SnLaBa (space group No. 139) by r2SCAN with spin-orbit coupling -> r²SCAN bandgap Eg with SOC 0.00 eV